Formula & Symmetry & Case & Theory & Remark & Largest atomic spin magnetic moment [μ_B] \\
\hline
Ga$_{3}$Pt$_{4}$MnCa$_{2}$ & P$\bar{4}$m2, No. 115 & neutral point defect N$_\text{i}$, 30 atoms per supercell & HSE06 & doubtful: the result may have an error that comes from the set-up or the analysis & 4.291 \\
MoSrF$_{6}$ & P312, No. 149 & neutral point defect F$_\text{i}$, 24 atoms per supercell & PBEsol & - & 1.052 \\
Ni$_{2}$CoCrS$_{4}$ & P$\bar{4}$2m, No. 111 & - & HSE06 & doubtful & 2.253 \\
ErSeO$_{3}$Cl(010) surface & Pnma, No. 62 & film thickness 6.9 Å & PBEsol & - & 2.834 \\
SrReF6 & Fm-3m & - & r2SCAN+rVV10 & - & 1.772 \\
Mn2Fe3PtNi2 & Pm & - & PBEsol & doubtful: a reported test of magnetic order or of stability may not show what is said of it & 2.533 \\
SnBi$_{2}$SrO$_{6}$ & R3, No. 146 & neutral point defect Vac$_\text{Bi}$ (site 1 of 2), 30 atoms per supercell & rSCAN & - & 0.116 \\
Cr$_{4}$MnMgSe$_{8}$ & I$\bar{4}$m2, No. 119 & - & r²SCAN & - & 4.378 \\